{"formula": "trigonal WTiS2Se2", "sg": "P-3m1", "xc": "r2SCAN+D3(BJ)-ATM", "formation energy from the elements [eV per atom]": -1.04}
{"formula": "orthorhombic PtNiCo2Mo4", "sg": "Pmm2", "xc": "r2SCAN+rVV10", "remark": "doubtful: it includes the strain energy of another functional's geometry", "formation energy from the elements [eV per atom]": 0.02}
{"formula": "rhombohedral NiRh3", "sg": "R-3m", "xc": "r²SCAN", "remark": "doubtful: it includes the strain energy of another functional's geometry", "formation energy from the elements [eV per atom]": 0.04}
{"formula": "trigonal AlIn2N3", "sg": "P3m1", "xc": "PET-OMat-S (machine-learned potential)", "formation energy from the elements [eV per atom]": -0.36}
{"formula": "orthorhombic SnAg2MgS4", "sg": "I222", "xc": "r²SCAN", "formation energy from the elements [eV per atom]": -0.63}
{"formula": "AuCd4", "sg": "I4/mmm", "xc": "PET-MAD-S 1.6 (machine-learned potential)", "formation energy from the elements [eV per atom]": -0.07}
{"formula": "rock-salt SnSe", "sg": "Fm-3m", "xc": "LDA", "formation energy from the elements [eV per atom]": -0.44, "observed": "SnSe (Pnma): formation enthalpy = -88.7 kJ/mol (298.15 K)"}
{"formula": "tetragonal Ag2SrS2", "sg": "I4_1/amd", "xc": "vdW-DF-cx", "remark": "doubtful: it includes the strain energy of another functional's geometry", "formation energy from the elements [eV per atom]": -1.06}
{"formula": "rhombohedral TiZnO3", "sg": "R-3", "case": "R-3 site ordering, fraction of unlike pairs = 38%", "xc": "r²SCAN", "formation energy from the elements [eV per atom]": -2.66}
{"formula": "ZnSiSbP", "sg": "I212121", "xc": "PBEsol", "formation energy from the elements [eV per atom]": -0.06}
{"formula": "Ti2C", "sg": "P-3m1", "xc": "PBEsol", "formation energy from the elements [eV per atom]": -0.67}
{"formula": "orthorhombic Au4Pt", "sg": "Immm", "xc": "MS0", "remark": "doubtful: it includes the strain energy of another functional's geometry", "formation energy from the elements [eV per atom]": 0.05}
{"formula": "V2Pd3Pt3", "sg": "Fmmm", "xc": "OFR2", "formation energy from the elements [eV per atom]": -0.38}
{"formula": "triclinic CoCuCl3I", "sg": "P1", "xc": "SevenNet-l3i5 (machine-learned potential)", "formation energy from the elements [eV per atom]": -0.48}
{"formula": "triclinic Ni9Nb4Ti2", "sg": "P-1", "xc": "MACE-MPA-0 (machine-learned potential)", "formation energy from the elements [eV per atom]": -0.20}
{"formula": "hexagonal Al2PtSc6", "sg": "P-62m", "xc": "MACE-MPA-0 (machine-learned potential)", "formation energy from the elements [eV per atom]": -0.52}
{"formula": "monoclinic InAgTe2", "sg": "P2_1", "xc": "PBEsol", "formation energy from the elements [eV per atom]": -0.19, "observed": "InAgTe2 (I-42d): formation enthalpy = -123 kJ/mol, or -0.3187 eV/atom"}
{"formula": "monoclinic PtTiS4", "sg": "P2/m", "xc": "r2SCAN+rVV10", "remark": "doubtful: it includes the strain energy of another functional's geometry", "formation energy from the elements [eV per atom]": -0.97}
{"formula": "trigonal PbScIO6", "sg": "P312", "xc": "LDA", "formation energy from the elements [eV per atom]": -1.67}
{"formula": "tetragonal Ga3Pd4La2Si", "sg": "P-4m2", "xc": "r2SCAN+SOC", "formation energy from the elements [eV per atom]": -0.88}
{"formula": "monoclinic PdCoZr2Si2", "sg": "C2/m", "xc": "PET-OMat-S (machine-learned potential)", "formation energy from the elements [eV per atom]": -0.84}
{"formula": "monoclinic CuPd6", "sg": "C2/m", "xc": "MACE-MPA-0 (machine-learned potential)", "formation energy from the elements [eV per atom]": -0.03}
{"formula": "tetragonal Li3Zr2Hf", "sg": "I4/mmm", "xc": "PET-OMAD-S (machine-learned potential)", "formation energy from the elements [eV per atom]": 0.37}
{"formula": "rhombohedral Pb2GeBr6", "sg": "R-3m", "xc": "r2SCAN+rVV10", "formation energy from the elements [eV per atom]": -1.05}
{"formula": "tetragonal SnLa2N2Se2", "sg": "I4/mmm", "xc": "PET-OMat-S+D3(BJ) (machine-learned potential)", "formation energy from the elements [eV per atom]": -1.31}
{"formula": "monoclinic MgCd5S5Se", "sg": "Cm", "xc": "PET-OMat-S+D3(BJ) (machine-learned potential)", "formation energy from the elements [eV per atom]": -0.79}
{"formula": "monoclinic AuAgLa4Ge4", "sg": "Cm", "xc": "PBEsol", "formation energy from the elements [eV per atom]": -0.78}
{"formula": "tetragonal Ru4Co5", "sg": "I4/mmm", "xc": "PET-OMat-S (machine-learned potential)", "formation energy from the elements [eV per atom]": 0.16}
{"formula": "orthorhombic FeCr2", "sg": "Fmmm", "xc": "RPA@PBEsol", "remark": "doubtful: it includes the strain energy of another functional's geometry", "formation energy from the elements [eV per atom]": 0.07}
{"formula": "tetragonal PdZr2Si2", "sg": "P4/mbm", "xc": "SevenNet-l3i5 (machine-learned potential)", "formation energy from the elements [eV per atom]": -0.94}
{"formula": "cubic Zn4Pt4RhIr3Zr4", "sg": "P-43m", "xc": "PBEsol", "formation energy from the elements [eV per atom]": -0.71}
{"formula": "orthorhombic NiCo6Ti5", "sg": "Immm", "xc": "r²SCAN", "formation energy from the elements [eV per atom]": -0.28}